r²SCAN+D3(BJ) predicts that C13H16Ru (P-1) (P = 6 GPa) has a longest distance from Ru to its first shell of neighbours of 2.229 Å and a change in volume of -18.78 %.
HSE06 gives PbSnTeSe (Pmm2) (uniaxial strain ∥ [100]: -1.5%) a longest distance from Te to its first shell of neighbours of 3.302 Å and a mean transverse strain of 0.541 %.
PBEsol gives LaY2ScP4 (lanthanum yttrium scandium phosphide) (Imma) (-2.25% biaxial strain in (001), no Poisson relaxation) an energy relative to the unstrained cell of 16.00 meV/atom and a mean in-plane stress, positive in tension of -5.220 GPa.
HSE06 gives MnMoP2 (manganese molybdenum phosphide) (P63/mmc) a net moment of 0.80 μB/atom.